DFT results

hexagonal intermetallic Ca5CuPb3 (11-22) surface (space group P63/mcm)
functional: DFT (PBEsol)
surface formation energy: 0.64 J m-2

orthorhombic lithium erbium germanide (LiEr4Ge4) (space group Pnma), (111)-oriented surface
functional: r2SCAN meta-GGA
surface formation energy: 1.26 J m-2